Crystal; Space group; Case; Functional; Remark; Highest phonon wavenumber at q = 0 (without LO–TO splitting) [cm⁻¹]
ordered Cd₀.₂Zn₀.₈S; R3m; -; PET-OMAD-S (machine-learned potential); without LO-TO splitting; 348
B₂NP; R3m; +1.6% [0001] uniaxial strain; PET-MAD-S 1.6 (machine-learned potential); without LO-TO splitting; 979